Calculated properties

Within PET-OMAD-S (machine-learned potential), hcp titanium is found to have an isotropic shear modulus μ (Hill approximation) of 47.74 GPa, an isotropic Young's modulus in the Voigt–Reuss–Hill (VRH) scheme of 124.9 GPa, an elastic constant C11 of 174.6 GPa, an elastic constant C12 of 79.09 GPa, an elastic constant C13 of 68.94 GPa and an elastic constant C33 of 195.9 GPa. As measured, it has a shear modulus of 44.8 GPa (polycrystal, 298 K), a Young's modulus of 116 GPa (hcp), a C11 of 162 GPa (hcp, single crystal), a C12 of 92 GPa (hcp), a C13 of 68 GPa (hcp, single crystal, 73 K) and a C33 of 181 GPa (α (hcp), single crystal, 298 K).